Calculated properties

Within CCSD(T)//ωB97X-D3(BJ), the gas-phase ion-pair formation e⁻ + InF3(SMe2) → InF2(SMe2)⁺ + F⁻ + e⁻ (remark: not checked against measurements) is found to have a thermodynamic threshold (T = 0 K) of 8.70 eV. the gas-phase dissociative ionization e⁻ + TaCl3(NMe2) → TaCl2(NMe2)⁺ + Cl + 2 e⁻ was studied in CCSD(T)//ωB97X-D3(BJ) (remark: not checked against measurements), where its thermodynamic threshold (T = 0 K) equals 10.99 eV. Within PBE0-D3(BJ)//ωB97X-D3(BJ), the gas-phase channel e⁻ + W(CO)5·C5H5N → W(CO)5 + C5H5N•⁺ + 2 e⁻ (py: pyridine) (remark: not checked against measurements) is found to have a thermodynamic threshold (T = 0 K) of 10.60 eV. the gas-phase dissociative ionization e⁻ + SbCl2(NEt2) → SbCl(NEt2) + Cl⁺ + 2 e⁻ was studied in CCSD(T)//ωB97X-D3(BJ) (remark: not checked against measurements), where its thermodynamic threshold (T = 0 K) equals 16.40 eV. the gas-phase dissociative electron attachment e⁻ + Sn(OH)(iPr-amd) → Sn(OH) + iPr-amd⁻ (iPr-amd: N,N'-diisopropylacetamidinato) was studied in PBE0-D3(BJ)//ωB97X-D3(BJ) (remark: not checked against measurements), where its thermodynamic threshold (T = 0 K) equals 1.72 eV. Within CCSD(T)//ωB97X-D3(BJ), the gas-phase dissociative ionization e⁻ + WCl5(NH2) → WCl4(NH2)⁺ + Cl + 2 e⁻ (remark: not checked against measurements; some of this molecule's thresholds have a large triples correction) is found to have a thermodynamic threshold (T = 0 K) of 10.26 eV. dissociative ionization of gaseous TaCl4(NiPr2) by electron impact to give TaCl4, rearranged NiPr2⁺ and 2 outgoing electrons was studied in B2GP-PLYP-D3(BJ)//ωB97X-D3(BJ) (remark: not checked against measurements), where its thermodynamic threshold (T = 0 K) equals 8.16 eV. Within r2SCAN-D4//ωB97X-D3(BJ), the gas-phase dissociative electron attachment e⁻ + LaEt2(OH) → LaEt(OH)⁻ + C2H5 (remark: not checked against measurements) is found to have a thermodynamic threshold (T = 0 K) of 1.92 eV. the gas-phase ion-pair formation e⁻ + AsH(NEt2)2 → AsH(NEt2)⁻ + NEt2⁺ (rearranged) + e⁻ was studied in B2GP-PLYP-D3(BJ)//ωB97X-D3(BJ) (remark: not checked against measurements), where its thermodynamic threshold (T = 0 K) equals 6.43 eV. the gas-phase ion-pair formation e⁻ + HfCl(NMe2)3 → HfCl(NMe2)2⁻ + NMe2⁺ (rearranged) + e⁻ was studied in B2GP-PLYP-D3(BJ)//ωB97X-D3(BJ) (remark: not checked against measurements), where its thermodynamic threshold (T = 0 K) equals 9.55 eV. the gas-phase dissociative electron attachment e⁻ + S(NEtMe)2 → S(NEtMe) + NEtMe⁻ was studied in r2SCAN-D4//ωB97X-D3(BJ) (remark: not checked against measurements), where its thermodynamic threshold (T = 0 K) equals 1.23 eV. the gas-phase dissociative ionization e⁻ + SbCl2(OiPr) → SbCl(OiPr)⁺ + Cl + 2 e⁻ was studied in r2SCAN-D4//ωB97X-D3(BJ) (remark: not checked against measurements), where its thermodynamic threshold (T = 0 K) equals 10.98 eV. the gas-phase dissociative electron attachment e⁻ + MoO2Cl2(OH2) → MoO2Cl2⁻ + H2O was studied in CCSD(T)//ωB97X-D3(BJ) (remark: not checked against measurements; some of this molecule's thresholds have a large triples correction), where its thermodynamic threshold (T = 0 K) equals -2.20 eV. Within r2SCAN-D4//ωB97X-D3(BJ), the ion-pair process e⁻ + SbH2(NiPr2)(g) → SbH2⁻(g) + NiPr2⁺(g, rearranged) + e⁻ (remark: not checked against measurements) is found to have a thermodynamic threshold (T = 0 K) of 5.17 eV. the gas-phase dissociative ionization e⁻ + SiCl(NMe2)3 → SiCl(NMe2)2 + NMe2⁺ (rearranged) + 2 e⁻ was studied in ωB97M-V//ωB97X-D3(BJ) (remark: not checked against measurements), where its thermodynamic threshold (T = 0 K) equals 10.05 eV. Within CCSD(T)//ωB97X-D3(BJ), the gas-phase dissociative ionization e⁻ + TeMe(OtBu) → TeMe + OtBu⁺ (rearranged) + 2 e⁻ (remark: not checked against measurements) is found to have a thermodynamic threshold (T = 0 K) of 8.22 eV.